DFT results

Crystal, Symmetry, Case, Theory, Remark, Defect formation enthalpy ΔHf [eV]
tetragonal CaLa2Si2, P4/mbm, "neutral boron in an interstitial position (B_i), 30-atom supercell, elemental reference states", MS-PBEl, doubtful: it includes the strain energy of another functional's geometry, 1.21
rhombohedral Sr2BiNbO6, R3, "neutral oxygen vacancy (VO) (4-fold site), 30-atom supercell, elemental reference states", PBEsol, -, 4.55
monoclinic Ag7Cu2, C2/m, "neutral silver interstitial (Ag_i), 36-atom host supercell, Cu-rich regime", BEEF-vdW, doubtful: it includes the strain energy of another functional's geometry, 2.77
monoclinic LaZr2NbO8, C2, "neutral zirconium vacancy (VZr) (8-fold site), 24-atom supercell, elemental reference states", TM, doubtful: it includes the strain energy of another functional's geometry, 13.81
trigonal VNbCSn, P-3m1, "neutral hydrogen in an interstitial position (H_i), 32-atom supercell, elemental reference states", mBEEF, doubtful: it includes the strain energy of another functional's geometry, 0.90
monoclinic Si6C5Ge, Pm, "neutral silicon vacancy (VSi) (site 1 of 6), 24-atom supercell, elemental reference states", LDA, doubtful: it includes the strain energy of another functional's geometry, 0.53
tetragonal NbWGeSi3, P4mm, "neutral tungsten vacancy (VW), 24-atom supercell, elemental reference states", r2SCAN, -, 3.74
tetragonal Nb6VPt, I4/mmm, "neutral niobium antisite on the platinum site (Nb_Pt), 32-atom supercell, elemental reference states", r2SCAN+SOC, doubtful: it includes the strain energy of another functional's geometry, 1.25
monoclinic La6CO5, C2/m, "neutral oxygen interstitial (O_i), 36-atom supercell, elemental reference states", PBEsol, -, -3.53
rhombohedral LaRh6Se8, R-3, "neutral selenium antisite on the rhodium site (SeRh), 30-atom supercell, elemental reference states", PBEsol, -, 1.40
rhombohedral Al2AsSb, R-3m, "neutral hydrogen in an interstitial position (H_i), 28-atom supercell, elemental reference states", PBEsol, -, 0.71
rhombohedral Y8SiSe3S4, R-3m, "neutral yttrium interstitial (Y_i), 32-atom supercell, elemental reference states", LDA, doubtful: it includes the strain energy of another functional's geometry, 4.14
monoclinic Zn5S3Te2, Cm, "neutral tellurium vacancy (VTe) (site 2 of 2), 30-atom supercell, elemental reference states", LDA, doubtful: it includes the strain energy of another functional's geometry, 2.99
cubic Mg6AlO8, Fm-3m, "neutral oxygen vacancy (VO) (5-fold site), 60-atom supercell, elemental reference states", rev-vdW-DF2, doubtful: it includes the strain energy of another functional's geometry, 0.98
hexagonal Ba5Sb3, P6_3/mcm, "neutral barium vacancy (VBa) (14-fold site), 32-atom host supercell, Sb-rich regime", r2SCAN, -, -1.08
monoclinic In3Ga2Al3P8, Pm, "neutral oxygen in an interstitial position (O_i), 32-atom supercell, elemental reference states", r2SCAN+D3(BJ)-ATM, -, -2.11
tetragonal LaAu2Ge2, P4/nmm, "neutral oxygen in an interstitial position (O_i), 40-atom supercell, elemental reference states", r2SCAN, -, -2.29
monoclinic TaTi7Si7Ge, Pm, "neutral silicon vacancy (VSi) (site 3 of 7), 32-atom supercell, elemental reference states", r2SCAN, doubtful: it includes the strain energy of another functional's geometry, 1.40
Rh4Sn3Sb, Pm, "neutral Sn interstitial, 32-atom cell, from the pure elements", r2SCAN, doubtful: a label or description may not fit the structure that was computed, 3.02
monoclinic Pb4Sn3S5Se2, Cm, "neutral lithium in an interstitial position (Li_i), 42-atom supercell, elemental reference states", PBEsol, doubtful, -0.38
triclinic Pb3SnSe4, P-1, "neutral tin antisite on the selenium site (SnSe) (next to 5 Pb and 1 Sn), 32-atom supercell, elemental reference states", HSE06, doubtful: it includes the strain energy of another functional's geometry, 2.74
hexagonal Ca2PdCuP2, P-6m2, "neutral oxygen in an interstitial position (O_i), 24-atom supercell, elemental reference states", r2SCAN+D3(BJ), -, -2.86
trigonal Zr6RhAs2, P31m, "neutral arsenic antisite on the zirconium site (AsZr) (14-fold site), 27-atom supercell, elemental reference states", PBEsol, -, 0.14
tetragonal PtPd4Cu4, I4/mmm, "neutral platinum antisite on the copper site (PtCu), 27-atom supercell, elemental reference states", PBEsol, -, 0.10
monoclinic Ag6Al5, Cm, "neutral aluminum vacancy (VAl) (next to 4 Ag and 8 Al), 33-atom host supercell, Al-rich regime", r2SCAN, -, 0.61
trigonal WMo2S5Te, P3m1, "neutral tungsten antisite on the tellurium site (WTe), 36-atom supercell, elemental reference states", r2SCAN, doubtful: it includes the strain energy of another functional's geometry, 4.26
monoclinic CdHg4Se3Te2, Cm, "neutral tellurium vacancy (VTe) (next to 2 Cd and 2 Hg), 30-atom supercell, elemental reference states", r2SCAN+D3(BJ), doubtful: it includes the strain energy of another functional's geometry, 1.68
tetragonal AuAgIn, I4mm, "neutral silver antisite on the gold site (AgAu), 27-atom supercell, elemental reference states", HSE06, doubtful: it includes the strain energy of another functional's geometry, 0.27
monoclinic Mg6RhPt, C2/m, "neutral platinum antisite on the magnesium site (PtMg) (4-fold site), 32-atom supercell, elemental reference states", HSE06, doubtful: it includes the strain energy of another functional's geometry, -0.66
trigonal Ti6CoS2, P31m, "neutral sulfur vacancy (VS), 27-atom supercell, elemental reference states", PBEsol, -, 4.98
monoclinic K2PtTe2, C2/m, "neutral potassium vacancy (VK), 35-atom supercell, elemental reference states", HSE06, doubtful: it includes the strain energy of another functional's geometry, 2.55
tetragonal BaPt2Ga2, I4/mmm, "neutral platinum antisite on the gallium site (PtGa), 25-atom supercell, elemental reference states", HSE06, doubtful: it includes the strain energy of another functional's geometry, 0.84